First-principles data

Formula	Case	Functional	Remark	Result
T-phase (P42/nmc) Hf₀.₅Zr₀.₅O₂ (100) film with 8 layers of metal ions and vacuum on both sides	indexed on a 3.6 × 3.6 × 5.2 Å cell, Hf and Zr in alternate planes, in-plane lattice relaxed, with areas as cut, bare	r²SCAN+rVV10	not checked against measurements; the film left that phase as it relaxed, and what it became depends on the search	surface excess energy per unit area relative to the parent crystal, averaged over both sides 1.168 J m-2; energy difference E − E_m (m: bulk monoclinic P21/c phase) 432.5 meV per cation; magnitude of the vacuum-level offset between the two faces 0.00 eV
a free-standing (011) film of 8 cation layers cut from polar orthorhombic (Pca21) HfO2	polar axis c, at -3% biaxial strain, bare	PBEsol on r²SCAN+rVV10 geometries	not checked against measurements; includes the effect of the field from its faces' net charge; it may have no barrier to the lower form; only metastable	(E_slab − N·E_bulk)/(2A), with E_bulk at the same strain as the slab 2.093 J m-2; ΔE vs. unstrained bulk m-phase (P21/c) 706.7 meV per cation
a free-standing (011) film of 8 cation layers cut from polar orthorhombic (Pca21) ZrO2	polar axis c, with 4 H2O taken up on each face per 38 Å² cell	LDA on r²SCAN+rVV10 geometries	not checked against measurements; includes the effect of the field from its faces' net charge	surface excess energy per unit area relative to the parent crystal and gaseous H₂O at 0 K, averaged over both sides -0.835 J m-2; E − E_ref (ref.: bulk monoclinic P21/c with isolated H₂O at 0 K) -206.4 meV per cation